Computed values

Al₂Cu (C2/m) was studied in revPBE+D3(BJ) (remark: doubtful), where its density of electronic states g(E) within roughly 0.4 eV on either side of the Fermi level equals 0.335 states/eV per atom.

GaAl₂H₉ (P3̄m1) was studied in AM05, where its density of electronic states g(E) within roughly 0.4 eV on either side of the Fermi level equals 0.052 states/eV per atom.

Within PBEsol, a neutral Ti vacancy (site 2 of 2) in NbTi3O8 (Cmmm) (24-atom cell) (remark: doubtful: the average over energy may be far from the value at the Fermi level itself, and can even change the other way) is found to have a density of electronic states g(E) within roughly 0.4 eV on either side of the Fermi level of 0.515 states/eV per atom.

A neutral germanium-site vacancy (V_Ge) (next to 1 C) in Ge₃C (P6₃mc) (calculated in a cell of 32 atoms) was studied in revTPSS (remark: doubtful), where its density of electronic states g(E) within roughly 0.4 eV on either side of the Fermi level equals 0.202 states/eV per atom.

Within PBEsol, a neutral Nb vacancy (next to 4 C and 2 N) in Nb2CN (Pmm2) (32-atom cell) is found to have a density of electronic states g(E) within roughly 0.4 eV on either side of the Fermi level of 0.456 states/eV per atom.

Within r²SCAN, Al substituting for B in AlB2-type MgB2 (P6/mmm) (1 in 16) is found to have a density of electronic states g(E) within roughly 0.4 eV on either side of the Fermi level of 0.218 states/eV per atom.

Si₇C₃Ge₄ (R3m) was studied in PBEsol, where its density of electronic states g(E) within roughly 0.4 eV on either side of the Fermi level equals 0.135 states/eV per atom.

Within PBEsol, an atomically thin sheet of SnSiTe is found to have a density of electronic states g(E) within roughly 0.4 eV on either side of the Fermi level of 0.434 states/eV per atom.

Within PBE, phosphorus incorporated on the selenium sublattice (P_Se) in Sn₂CdSeTe₂ (P3m1) (1 out of 4) (remark: doubtful) is found to have a density of electronic states g(E) within roughly 0.4 eV on either side of the Fermi level of 0.250 states/eV per atom.

Within PBEsol, a neutral Ti vacancy in NaTiO2 (R3m) (28-atom cell) (remark: doubtful: the average over energy may be far from the value at the Fermi level itself, and can even change the other way) is found to have a density of electronic states g(E) within roughly 0.4 eV on either side of the Fermi level of 0.344 states/eV per atom.

A neutral palladium antisite on the cadmium site (Pd_Cd) in Pd₅CdAs (P4/mmm) (calculated in a cell of 28 atoms) was studied in PBE, where its density of electronic states g(E) within roughly 0.4 eV on either side of the Fermi level equals 0.500 states/eV per atom.

Within PBEsol, C15 HfV₂ is found to have a density of electronic states g(E) within roughly 0.4 eV on either side of the Fermi level of 1.908 states/eV per atom.

Within r²SCAN, Si₅C₇ (Cm) is found to have a density of electronic states g(E) within roughly 0.4 eV on either side of the Fermi level of 0.085 states/eV per atom.

Mn₉Cu₃CN₂ (P3̄m1) was studied in AM05, where its density of electronic states g(E) within roughly 0.4 eV on either side of the Fermi level equals 1.059 states/eV per atom, its spin polarisation in the vicinity of the Fermi level equals -7.26 % and its maximum local spin moment equals 2.000 μB.

Nitrogen incorporated on the carbon sublattice (N_C) (site 3 of 3) in NbTi₃C₄ (Pmmm) (1 out of 16) was studied in r²SCAN, where its density of electronic states g(E) within roughly 0.4 eV on either side of the Fermi level equals 0.256 states/eV per atom.

orthorhombic PtSi (Pnma) was studied in r2SCAN+SOC, where its density of electronic states g(E) within roughly 0.4 eV on either side of the Fermi level equals 0.234 states/eV per atom.

Mo₃CP₂ (R32) was studied in vdW-DF, where its density of electronic states g(E) within roughly 0.4 eV on either side of the Fermi level equals 0.433 states/eV per atom.

When Ta (Im-3m) is measured, the shear modulus is 69.2 GPa (bcc, polycrystal, 298 K), the Young's modulus is 186 GPa (bulk), the C11 is 267 GPa (bcc, single crystal, 298 K), the C12 is 160.98 GPa (bcc, single crystal, 298 K, adiabatic) and the C44 is 82.55 GPa (cubic, single crystal, 298 K). Within r²SCAN, bcc Ta is found to have a density of electronic states g(E) within roughly 0.4 eV on either side of the Fermi level of 1.235 states/eV per atom, a shear modulus (VRH average) of 64.76 GPa, an aggregate Young's modulus Y (VRH) of 175.5 GPa, a C11 of 271.6 GPa, a C12 of 167.3 GPa and a C44 of 74.86 GPa.

Co₃AlFe₂ (P3̄m1) was studied in WC, where its density of electronic states g(E) within roughly 0.4 eV on either side of the Fermi level equals 0.481 states/eV per atom, its spin polarisation in the vicinity of the Fermi level equals -18.68 %, its maximum local spin moment equals 2.757 μB and its excess enthalpy over a mechanical mixture of Pm3̄m CoFe and Pm3̄m CoAl equals -21.37 meV/atom.

Zr₃TaC₄ (Pm3̄m) was studied in PW91, where its density of electronic states g(E) within roughly 0.4 eV on either side of the Fermi level equals 0.220 states/eV per atom.

Pt₄Te₇S (P3m1) was studied in rVV10, where its density of electronic states g(E) within roughly 0.4 eV on either side of the Fermi level equals 0.415 states/eV per atom and its excess enthalpy over a mechanical mixture of P3̄m1 PtS₂ and P3̄m1 PtTe₂ equals 24.33 meV/atom.

Within r2SCAN+rVV10, Nb₂WMoS₈ (Pmm2) is found to have a density of electronic states g(E) within roughly 0.4 eV on either side of the Fermi level of 0.366 states/eV per atom.

Within AM05, BaSrAg₄As₄ (I4₁/amd) is found to have a density of electronic states g(E) within roughly 0.4 eV on either side of the Fermi level of 0.345 states/eV per atom.

Within LDA, phosphorus incorporated on the carbon sublattice (P_C) (next to 6 Zr) in Hf₃Zr₂C₅ (R3̄m) (P doping level: 20%) is found to have a density of electronic states g(E) within roughly 0.4 eV on either side of the Fermi level of 0.180 states/eV per atom.

Cadmium incorporated on the aluminum sublattice (Cd_Al) (site 1 of 2) in hexagonal Laves phase ZrAl₂ (1 out of 24) was studied in PBEsol, where its density of electronic states g(E) within roughly 0.4 eV on either side of the Fermi level equals 0.414 states/eV per atom.

B2 NiAl (Pm3̄m) was studied in PBE, where its density of electronic states g(E) within roughly 0.4 eV on either side of the Fermi level equals 0.441 states/eV per atom.

Within PBE, a neutral silicon antisite on the nickel site (Si_Ni) in TiNiSi₂ (P4/mmm) (calculated in a cell of 32 atoms) is found to have a density of electronic states g(E) within roughly 0.4 eV on either side of the Fermi level of 0.477 states/eV per atom.

In (Im-3m) was studied in PBEsol, where its density of electronic states g(E) within roughly 0.4 eV on either side of the Fermi level equals 0.459 states/eV per atom.

Within PBE, tantalum incorporated on the calcium sublattice (Ta_Ca) in CaCu₅ (P6/mmm) (Ta doping level: 25%) is found to have a density of electronic states g(E) within roughly 0.4 eV on either side of the Fermi level of 0.515 states/eV per atom.

Si5C2Ge2Sn (R3m) was studied in GFN1-xTB (tight binding), where its density of electronic states g(E) within roughly 0.4 eV on either side of the Fermi level equals 0.276 states/eV per atom.

Within PBE, WNbS₃Te (P3m1) (remark: doubtful) is found to have a density of electronic states g(E) within roughly 0.4 eV on either side of the Fermi level of 0.485 states/eV per atom.

Within PBEsol, antimony incorporated on the niobium sublattice (Sb_Nb) (site 1 of 2) in NbWCrN₃ (P3m1) (Sb doping level: 25%) is found to have a density of electronic states g(E) within roughly 0.4 eV on either side of the Fermi level of 0.501 states/eV per atom and a spin polarisation in the vicinity of the Fermi level of 10.89 %.